Computed values

1. tetragonal CsBrF (I4/mmm): DFT-r2SCAN volume per atom 31 Å³/atom
2. Li2Pt3Be (P-3m1): DFT-r2SCAN volume per atom 13 Å³/atom